DFT results

[r2SCAN meta-GGA] cubic MgO₂, neutral Mg vacancy defect (VMg), 24 atoms per supercell: total spin magnetic moment of the cell = 2 μ_B, maximum local spin moment = 0.184 μ_B
[DFT (PBEsol)] Zr3Ge3N8 (C2), Ga substituting for Ge (site 2 of 2), 1 in 6: total spin magnetic moment of the cell = 0.995 μ_B, maximum local spin moment = 0.116 μ_B